1. ScHfAu4Si2 (space group Amm2): vdW-DF3-opt2 electronic DOS in a window of about ±0.2 eV centered on the Fermi energy 0.312 states/eV per atom
2. V4Mn5 (space group I4/mmm), +4.5% shear strain between [001] and [100]: r2SCAN meta-GGA electronic DOS in a window of about ±0.2 eV centered on the Fermi energy 0.851 states/eV per atom, E(ε) − E(0) 7.390 meV per atom, shear stress 4.495 GPa